HSE06 on r2SCAN geometries run on amorphous InGaZnO4 of low density (5.53 g/cm³), O atom (bonded to 2 In, 1 Ga and 1 Zn; to 1 In, 1 Ga and 1 Zn without the defect; 2.62 Å from the defect) at interstitial H (charge -1; as a hydroxyl; nearest metals In at 2.5 Å, Ga at 2.5 Å, Ga at 2.6 Å, Zn at 2.6 Å and In at 3.1 Å) (remark: such values missed their lab check; a learned potential made the glass; metals trap two of the electrons, and in HSE06 such forms are almost never as stable as charge +1; includes a lasting rearrangement of the glass; the sign means little, as η is near 1) finished: ¹⁷O quadrupolar coupling constant C_Q = 2.73 MHz
HSE06 hybrid DFT run on alpha-quartz SiO2 [P3221], As on Si's site next to interstitial H, in its lowest form at each charge (remark: the pair may not be bound; not checked against measurements) finished: defect level E(0/-2) − E_v, hydrostatic strain with ΔV/V₀ = -1.5% = 6.928 eV, defect level E(0/-2) − E_v, hydrostatic strain with ΔV/V₀ = +1.5% = 6.906 eV, defect level E(0/-2) − E_v, (001) biaxial strain of -2% = 6.905 eV, thermodynamic transition level (0/-2) relative to the valence band maximum, uniaxial stress along [100] giving -1% strain, energetically preferred orientation = 6.922 eV, thermodynamic transition level (0/-2) relative to the valence band maximum, uniaxial stress along [100] giving +1% strain, energetically preferred orientation = 6.901 eV